The reaction Ti-O + HBr → Ti-Br + H-O of one molecule with one Ti-O bond in non-crystalline TiO2 (in the final state of the reaction at Ti in 6-fold O coordination, cleaving a typical 1.77 Å bond to O that linked 2 Ti at an angle of 155°) was studied in r2SCAN+rVV10 (remark: a learned potential made the glass; other bonds change too; the molecule splits at another bond first; the attacked bond doesn't fully break), where its Bader charge of the attacked Ti equals 2.26 e, its Bader charge of the leaving O equals -1.27 e, its Bader charge of the molecule's Br equals -0.47 e and its Bader charge of the transferred H equals 0.64 e.